When CaF6Te (C2/m) is calculated with hybrid DFT (HSE06), the strong optical absorption onset E_onset at 10 μm⁻¹ is 5.841 eV, the reflectance at 589 nm is 4.395 %, the real refractive index (589 nm) is 1.530, the extinction coefficient at 589 nm is 0.000, the real refractive index (193 nm) is 2.050 and the extinction coefficient at 193 nm is 1.780.